First-principles data

PBEsol predicts that LuSeO$_{3}$F (P2$_{1}$/m) has an energy of formation of -2.40 eV/atom. HSE06 predicts that ordered Al$_{0.75}$In$_{0.25}$Te (Pm$\bar{3}$m) has an energy of formation of -0.24 eV/atom. PBEsol predicts that EuLaZn$_{3}$In (P3m1) has an energy of formation of -0.36 eV/atom. PET-OMat-S (machine-learned potential) gives W$_{2}$Cu$_{3}$Zn (P4/mmm) an energy of formation of 0.21 eV/atom. r2SCAN+SOC gives V$_{3}$MoSi$_{2}$ (Cmmm) (remark: doubtful: it includes the strain energy of another functional's geometry) an energy of formation of -0.36 eV/atom. PBEsol predicts that ordered Rb$_{1.5}$K$_{1.5}$TeF (Fmmm) has an energy of formation of -1.70 eV/atom. r²SCAN predicts that InSbO$_{2}$ (R$\bar{3}$m) has an energy of formation of -1.32 eV/atom. MACE-MPA-0 (machine-learned potential) gives AgBiO2 (C2/m) an energy of formation of -0.92 eV/atom. PET-OMat-S (machine-learned potential) predicts that ordered Ba$_{0.5}$Ca$_{1.5}$SnBi (Fmmm) has an energy of formation of -0.60 eV/atom. SCAN+rVV10 gives TiRuPtCu (Pmmm) an energy of formation of -0.62 eV/atom. PBEsol predicts that Cd4HgSe2Te3 (Imm2) has an energy of formation of -0.40 eV/atom. SOGGA predicts that InGa$_{2}$Al$_{3}$As$_{6}$ (P3m1) has an energy of formation of -0.27 eV/atom.